Simulation summary

crystal & case & theory & remark & result \\
\hline
cubic diamond (carbon) & Pt on a lattice site, charge -2, spin 1, about C3v symmetry, nucleus: C with 4 C at 1.51 to 1.55 Å, 4.01 Å from the atom with the most spin, mean of 3 alike & r²SCAN on HSE06 geometries & the ground state is unsure; in a test radical the isotropic part was over 25% off the all-electron value & isotropic ¹³C hyperfine coupling a 10.8 MHz; axial ¹³C hyperfine coupling b (A∥ = a + 2b) 0.89 MHz \\
4H-carborundum & Si-site Be neighboring C-site N, 4H polytype, charge 0, spin 1/2, on the hexagonal site of C and the hexagonal site of Si, about Cs symmetry, nucleus: C with 3 Si at 1.86 Å, with the most spin & PBEsol on HSE06 geometries & - & isotropic ¹³C hyperfine coupling a 38.0 MHz; axial ¹³C hyperfine coupling b (A∥ = a + 2b) 33.5 MHz; net spin on the atom (in its Voronoi cell) 0.365 electrons \\